Calculated properties

Fe2HfSb (Fm-3m) / DFT-r2SCAN / L* 71 / color coordinate a* 2 / CIELAB b* -2 / chroma C* 3
Ga4Ag4Mg (C2/m) / DFT-r2SCAN / L* 89 / color coordinate a* 1 / CIELAB b* 4 / chroma C* 4